Computed values

When an orthorhombic ordered Mg₀.₄Cd₀.₆S(1 0 0) slab [Imm2] (film thickness 8.1 Å) is calculated with HISS+SOC, the E_vac − E_VBM is 7.22 eV.

We ran HISS on the (001) surface of MnSbSe2Br [Pnma] (12.7 Å film) (remark: not the ground state) and found that its E_vac − E_VBM is 5.79 eV.